* tetragonal ordered GaP₀.₈Sb₀.₂ [I4̄m2]: DFT-PBEsol incompressibility 76 GPa
* TlSb2O4Br [P4/mmm]: DFT-PBEsol incompressibility 78 GPa
* tetragonal intermetallic Hf₂WAu [P4/mmm]: PET-OMat-S (machine-learned potential) incompressibility 152 GPa
* tetragonal TaV₃CN₃ [P4mm]: DFT-PBEsol incompressibility 328 GPa
* orthorhombic LaAlTa₂O₈ (lanthanum aluminum tantalum oxide) [Imm2]: DFT-PBEsol incompressibility 153 GPa
* rhombohedral ordered Zr₀.₇₅Ti₀.₂₅F₂ [R3m]: rVV10 incompressibility 57 GPa
* tetragonal intermetallic NbPd₄ [I4/m]: PET-OMat-S (machine-learned potential) incompressibility 185 GPa
* monoclinic InGaBP₃ [Cm]: DFT-PBEsol incompressibility 94 GPa
* trigonal Mg₂SrO₃ (magnesium strontium oxide) [P3̄m1]: DFT-PBEsol incompressibility 126 GPa
* hexagonal intermetallic W₂Ru₃Ir₃ [P6̄m2]: PET-OMat-S (machine-learned potential) incompressibility 313 GPa
* tetragonal La₂TaVO₈ (lanthanum tantalum vanadium oxide) [I4̄m2]: PET-OMAD-S (machine-learned potential) incompressibility 117 GPa
* orthorhombic Ta₂WVC₄ (tantalum tungsten vanadium carbide) [Amm2]: PET-OMat-S (machine-learned potential) incompressibility 294 GPa
* Mo2RhPt [P4/mmm]: DFT-PBEsol incompressibility 303 GPa
* rhombohedral Cu₃AsSeS₃ [R3m]: DFT-PBEsol incompressibility 81 GPa
* tetragonal intermetallic MnPb₂ [I4/mcm]: DFT-PBEsol (remark: not the ground state) incompressibility 45 GPa
* TiZrCu2 [P4mm]: DFT-PBEsol incompressibility 136 GPa
* monoclinic ordered GeS₀.₈Te₀.₂ [C2/m]: PET-OMAD-S (machine-learned potential) incompressibility 58 GPa
* InAlSe2 [I4/mcm]: PET-OMAD-S (machine-learned potential) incompressibility 31 GPa
* RhPt2Al4 [R-3m]: DFT-PBEsol incompressibility 175 GPa
* tetragonal Rb₂SCl₄IBr [I4mm]: PET-MAD-S 1.6 (machine-learned potential) incompressibility 13 GPa
* monoclinic Ba₄CuPdO₆ (barium copper palladium oxide) [C2/m]: PET-OMat-S (machine-learned potential) incompressibility 83 GPa
* Zr4RuCu [P4/mmm]: DFT-PBEsol incompressibility 132 GPa
* orthorhombic KAuSeS [Pmc2₁]: SevenNet-0 (machine-learned potential) incompressibility 15 GPa
* SrCa2Zn [P4mm]: DFT-PBEsol incompressibility 22 GPa
* cubic strontium hexafluorozirconate [Fm3̄m]: DFT-PBEsol incompressibility 51 GPa
* hexagonal ordered Rb₀.₅Cs₀.₅ScS₂ [P6̄m2]: DFT-PBEsol incompressibility 51 GPa
* Hg2Ge2P3Sb [C2]: PET-OMat-S+D3(BJ) (machine-learned potential) incompressibility 63 GPa
* monoclinic Ca₃FeCu₂O₆ (calcium iron copper oxide) [C2/m]: PET-OMat-S (machine-learned potential) incompressibility 112 GPa
* monoclinic Sn₄AsBr₅ [C2/m]: PET-OMat-S (machine-learned potential) incompressibility 11 GPa
* monoclinic Ca₂HfVSb₄ (calcium hafnium vanadium antimonide) [P2/m]: DFT-PBEsol incompressibility 59 GPa
* Hf2CO [P4/nmm]: DFT-HSE06 incompressibility 231 GPa
* trigonal LaY₂NO₂ [P3̄m1]: MACE-MPA-0 (machine-learned potential) incompressibility 137 GPa